Q: What does PBEsol give for germanium substituting for arsenic in Ba$_2$ScAsO$_6$ in Fm-3m (1 in 4) (remark: doubtful)?
A: The net μ$_{spin}$ per cell is 0.290 μB and the maximum local spin moment is 0.025 μB.

Q: What does PBEsol give for silicon substituting for oxygen (6-fold site) in hexagonal La$_2$O$_3$ (11.1% Si)?
A: The net μ$_{spin}$ per cell is 2 μB.

Task: estimate the AM05 result for niobium substituting for silicon in Mg$_2$SiO$_4$ in P-3m1 (1 in 6).
Answer: net μ$_{spin}$ per cell 0.998 μB and maximum local spin moment 0.773 μB

Q: What does HLE16 give for a neutral vacancy on the phosphorus sublattice in CaMgPO$_4$F in C2/c (48-atom cell)?
A: The net μ$_{spin}$ per cell is 0.999 μB and the maximum local spin moment is 0.632 μB.

Q: What does TASK give for a neutral vacancy on the thallium sublattice in LiTl$_2$GaF$_6$ in P-3m1 (30-atom cell)?
A: The net μ$_{spin}$ per cell is 1 μB and the maximum local spin moment is 0.500 μB.

Q: What does LDA give for zinc substituting for manganese in K$_2$MnSe$_2$ in Ibam (1 in 6) (remark: not the ground state)?
A: The net μ$_{spin}$ per cell is 25 μB and the maximum local spin moment is 4.317 μB.

Task: estimate the r²SCAN result for Zn substituting for Ga in a sheet of HgGaTeI (1 in 9).
Answer: net μ$_{spin}$ per cell 1 μB and maximum local spin moment 0.130 μB

Q: What does PBEsol give for a neutral cerium-on-gallium antisite (next to 5 Ga) in CePdGa$_6$ in P4/mmm (32-atom cell) (remark: doubtful: the cells may be in different spin or electronic states, so their differences needn't come from the stated change)?
A: The net μ$_{spin}$ per cell is 3.072 μB.

Task: estimate the rVV10 result for a neutral vacancy on the tellurium sublattice (next to 3 Mo) in WMo$_3$S$_2$Te$_6$ in Imm2 (24-atom cell) (remark: doubtful: the cell isn't fully relaxed).
Answer: net μ$_{spin}$ per cell 1.007 μB and maximum local spin moment 0.305 μB

Task: estimate the N12 result for a neutral vacancy on the phosphorus sublattice (site 2 of 4) in InGa$_6$P$_4$As$_3$ in Cm (42-atom cell) (remark: doubtful).
Answer: net μ$_{spin}$ per cell 0.055 μB and maximum local spin moment 0.006 μB

Task: estimate the HSE06 result for aluminum substituting for iron in Sc$_2$FePt in Fm-3m (1 in 8) (remark: doubtful).
Answer: net μ$_{spin}$ per cell 2.855 μB

Task: estimate the LDA result for scandium substituting for zinc in wurtzite ZnSe in P6$_3$mc (1 in 24) (remark: doubtful: the moment doesn't fit the electron count, so bands are partly filled on this k-mesh).
Answer: net μ$_{spin}$ per cell 0.662 μB and maximum local spin moment 0.356 μB